r2SCAN with HSE06 band edges gives a film of Pt3Pb on ZnO(0001) (remark: this method failed its lab check) an n-SBH of -0.11 eV and a p-SBH of 2.61 eV.
r2SCAN+rVV10 with HSE06 band edges predicts that C(110) (diamond structure) with a Ni(001) overlayer has an n-SBH of 4.09 eV. Experiment gives Ni on C (diamond) a Schottky barrier for electrons of 4.3 eV (film, (111) face, approximate; P-doped homoepitaxial, oxygen-terminated surface, Fermi level pinned, C-V).